rubidium bismuth bromide Rb<sub>3</sub>BiBr<sub>6</sub> in P4<sub>2</sub>/m, no. 84 by r2SCAN, of the electrons alone → n<sub>max</sub> − n<sub>min</sub> 0.005, real part of the refractive index 1.834
FrBaRhH6 in F-43m by hybrid DFT (HSE06) → calculated energy gap 3.9 eV